{"compound": "HfZr", "space_group": "P-6m2", "method": "r²SCAN+rVV10", "magnetization M [μ_B/atom]": 0.0}
{"compound": "Zn8Ge4Si4SbP15", "space_group": "No. 1", "system": "(110) slab", "method": "DFT-r2SCAN", "remark": "may be polar", "specific surface energy [J m-2]": 1.0}
{"compound": "tausonite (SrTiO3)", "method": "derived from HSE06, and from the study of self-trapping (r²SCAN, with the carrier's self-interaction removed), with any spin-orbit correction", "computed energy gap, corrected for any spin-orbit coupling, minus the depth of the self-trapped hole (STH) state measured from the VBM [eV]": 2.42}
{"compound": "Ba2VS4", "space_group": "P21/m", "method": "DFT-r2SCAN", "cell volume per atom [Å³ per atom]": 28}